| crystal | case | functional | Zn–C distance (bond formed in the reaction) [angstrom] | MBO of the Zn–C bond that forms in the reaction |
|---|---|---|---|---|
| entrance-channel complex of the gas-phase AlH(C2H5)(CH3) + Zn(C2H5)2 → AlH(C2H5)2 + Zn(C2H5)(CH3) exchange reaction | spin multiplicity 1 | ωB97X-D3(BJ) | 4.03 | 0.00 |